DFT results

Formula  Symmetry  System  Theory  Remark  Specific surface energy [J/m²]
Mg2Pd3As2 (010)  C2/m  9.2 Å film  DFT (PBEsol)  -  1.2
RbK5As2  P3m1  (11-20) surface, 8.7 Å film  DFT-LDA  doubtful: it includes the strain energy of another functional's geometry  0.3
Hf2RuAu6 (001)  C2/m  6.2 Å film  DFT (PBEsol)  -  1.7
Rb2ZrCl4Br2 (010)  C2/m  14.5 Å film  DFT-LDA  doubtful: it includes the strain energy of another functional's geometry  0.1